vacuum-separated ZrO₂ (001) slab containing 6 cation planes and constructed from the non-centrosymmetric orthorhombic structure (space group Pca2_1), polar direction c, 1×2 lateral cell, positive face capped with 2 OH⁻ and negative face with 2 H⁺, 1 Mg atoms on the Zr sublattice and 1 vacant O site per 53 Å² cell, dopants confined to the outermost cation layer of the positive-polarity face by r²SCAN+rVV10 (remark: not checked against measurements; the doped film is only metastable; includes a lasting rearrangement of the host) -> mean effective coordination number of Mg 4.9, mean bond length of Mg 2.039 Å, mean Bader charge of Mg 1.70 e, shortest distance from Mg to O vacancy 2.17 Å, mean change in the bond vectors far from the dopants 0.01 Å